First-principles data

1. LaIr2B2 (space group Fddd), spin-orbit: if heavy: the Boltzmann equation for a metal (on r2SCAN's electron-phonon coupling, with PBEsol's spin-orbit correction) resistivity due to electron-phonon scattering at 300 K 55.97 μΩ cm, r2SCAN electron-phonon resistivity at 300 K in the lowest-resistivity direction, including any SOC correction 35.38 μΩ cm, resistivity anisotropy ρ_max/ρ_min (r2SCAN, with any spin-orbit correction) 2.57, electron MFP at 300 K (r²SCAN, incl. SOC correction if any) 3.8 nm, electron transport relaxation time τ_tr at 300 K (Drude model, r2SCAN, incl. any SOC correction) 7.9 fs, electrical resistivity of a square nanowire 8 nm wide at 300 K (r2SCAN, with any SOC correction) 45.6 μΩ cm
2. Sm5Ir2Tl (space group I4/mcm), (001) surface: DFT (r2SCAN) electron work function 3.57 eV
3. Li7O16W5 (space group P1): HSE06, on the structure from r2SCAN+U, of the electrons alone, at long wavelengths birefringence δ 0.333, refractive index 2.183
4. orthorhombic MgN2Si, temperature: 300: hybrid DFT (HSE06) c-axis κ_l at T = 300 K obtained by solving the BTE at the HSE06 level 59.03 W/(m·K) [measured: thermal conductivity = 23 W/(m K) (ceramic, 300 K)]
5. (2 0 -1)-oriented AlCuSSe surface (space group Cc): DFT (r2SCAN) surface energy γ 0.55 J/m2
6. (1 0 1)-oriented CuHo5S4 surface (space group C2/m): DFT (r2SCAN) electron work function 2.84 eV
7. CaO4Y2 (space group Cmce): hybrid DFT (HSE06) formation energy per atom -3.25 eV per atom
8. HfPd6Sn (space group P4/mmm): DFT (r2SCAN) r2SCAN plasma frequency 3.22 eV, r2SCAN square-wire resistivity ρ (w = 8 nm, T = 300 K) 40.6 μΩ cm, ρ_ph(77 K) from Ziman's formula with r2SCAN 2.99 μΩ cm, electron transport lifetime τ_tr at 300 K (Drude model, r2SCAN) 29.3 fs, temperature coefficient of the phonon-limited resistivity at 300 K 0.350 % per K, resistivity anisotropy ρ_max/ρ_min (r2SCAN) 1.23